When Rh2Al3 [No. 164] is calculated with RPA@r2SCAN, the energy relative to the I4/mmm structure is 55.23 meV/atom. When C6H6Br2N2O [No. 2] is calculated with r2SCAN+D3(BJ), the formation energy is -0.25 eV/atom. We ran DFT-r2SCAN on Hf2CN [No. 12] and found that its volume is 12.0 Å³/atom. When Co2Pt2Ni3 [C2/m] (+2.4% uniaxial strain along [010]) is calculated with DFT-HSE06 (remark: doubtful: it relaxed to a cell whose proportions differ from the given one's by over 8%), the density of states within about 0.2 eV of the Fermi level is 0.269 states/eV per atom, the spin polarisation near the Fermi level is -16.53 %, the largest spin moment on one atom is 2.372 μB, the energy relative to the unstrained cell is 2.920 meV/atom and the uniaxial stress, positive in tension is 3.397 GPa. When CdFe3N4 [No. 7] (same cell size and shape as MnFe3N4) is calculated with DFT-PBEsol, the mean distance to the nearest neighbour is 1.781 Å and the mean distance from the Cd site to its 4 nearest neighbours is 2.124 Å. When UAuCu4 [No. 216] (+0.8% [001] uniaxial strain) is calculated with DFT-r2SCAN (remark: not the ground state), the density of states within about 0.2 eV of the Fermi level is 1.052 states/eV per atom, the spin polarisation near the Fermi level is 53.34 % and the largest spin moment on one atom is 2.241 μB. We ran DFT-HSE06 on Hf5Se4 [I4/m] and found that its formation energy is -1.05 eV/atom. We ran DFT-PBEsol on Dy2CuGa [P4/mmm] (-1.5% uniaxial strain along [001]) (remark: not the ground state) and found that its volume is 20.9 Å³/atom.